First-principles data

The (103) surface of BaAg2In5 [Immm] (ending in Ag over 2 In) was studied in r2SCAN, where its surface relaxation Δz of the outer Ag atoms (relative to the slab center, outward positive) equals -0.33 Å.
Within r2SCAN, a (100) slab of Ta₈Fe [I4/mmm] (3 Ta termination above Ta₂Fe) is found to have a surface energy of 2.80 J m-2.
F on the S site in CdInAsS [R3m] was studied in HSE06, where its donor level (+/0) above Ev equals 0.91 eV and its donor ionization energy (+/0) equals 0.00 eV.
The (100) surface of PdPS [Pbcn] (ending in S over Pd) was studied in r2SCAN+rVV10, where its surface relaxation Δz of the outer S atoms (relative to the slab center, outward positive) equals -0.01 Å.
A (110) slab of beryllium telluride [F-43m] (BeTe termination above BeTe, from the bulk band edges) was studied in r2SCAN, where its electron affinity (EA) equals 3.06 eV.
Within r2SCAN, the (001) surface of Mg30CdZnO32 [P4/mmm] (ending in Mg7CdO8 over Mg8O7, from the bulk band edges) is found to have an electron affinity (EA) of 0.25 eV.
Within r2SCAN, a (100) slab of Sr₂Pd₃P₃ [Immm] (Sr₂Pd₃P₃ termination above Sr₂Pd₃P₃) is found to have a mean of the two principal surface stresses (tension positive) of 0.8 N/m.
A (111) slab of C₉H₇NaO₇ [P-1] (H termination above H (out of HO), NaC₂, O (out of HO) and O) was studied in r2SCAN+rVV10, where its surface relaxation Δz of the outer H atoms (relative to the slab center, outward positive) equals -0.03 Å.
Within HSE06, an In antisite on the Ag site in Ag₂In₂SeS₃ [C2] (remark: further charges may be stable) is found to have a double donor level (2+/+) above Ev of 1.27 eV, a double donor level (2+/+) below Ec of 0.07 eV, a donor level (+/0) above Ev of 1.33 eV and a donor ionization energy (+/0) of 0.02 eV.
Within r2SCAN, the random-alloy phase of Cr₀.₅Mn₀.₅Si [P2₁3] is found to have an average sphere-integrated spin moment magnitude per Cr atom of 1.38 μB, an average sphere-integrated spin moment magnitude per Mn atom of 1.96 μB and an average sphere-integrated spin moment magnitude per Si atom of 0.08 μB.
Within r2SCAN+rVV10, Fe2TaTe3 [P21/m] is found to have an area-normalized exfoliation energy of 21.9 meV Å⁻², an E_exfoliation of 73 meV atom⁻¹, a single-layer electronic density of states at the Fermi energy of 0.19 per eV per atom, a monolayer band overlap of 0.66 eV and a single-layer work function Φ of 4.49 eV.
Within r2SCAN+rVV10, a (111) slab of CsCl-type ThBi (half a layer of Bi termination above Th) is found to have a surface energy of 1.05 J m-2.
Mg on Si's site next to interstitial F in α-quartz SiO2 [P3221] was studied in HSE06 (remark: Mg_Si–F_i(+2) can rearrange into a lower defect; the host may rearrange around Mg_Si–F_i(+2); Mg_Si–F_i can rearrange into a lower defect; the host may rearrange around Mg_Si(+1); a lower state of Mg_Si(+1) may be missing; F_i(+1) can rearrange into a lower defect; F_i can rearrange into a lower defect), where its pairing energy (Mg(Si)⁺ + Fᵢ⁺ → (Mg(Si)–Fᵢ)²⁺, positive means attraction) equals 1.22 eV.
A Mn interstitial defect in ferroelectric orthorhombic hafnium oxide (in the growth regime where the defect forms most readily) was studied in r2SCAN with HSE06 band edges (remark: further charges may be stable), where its E_f(q = -2, EF = E_VBM) equals 14.64 eV and its E_f(q = -3, EF = E_VBM) equals 20.15 eV.
The (001) surface of Ta4SiC2 [Cmcm] (ending in Ta over C and, on the other side, ending in TaSi over Ta) was studied in r2SCAN, where its average surface energy equals 2.59 J m-2 and its mean tensile surface stress τ (in-plane average) equals 3.3 N/m.
The (110) surface of Sr2ZnN2 [I4/mmm] (ending in Sr2ZnN2 over Sr2ZnN2) was studied in r2SCAN, where its mean of the two principal surface stresses (tension positive) equals 1.1 N/m.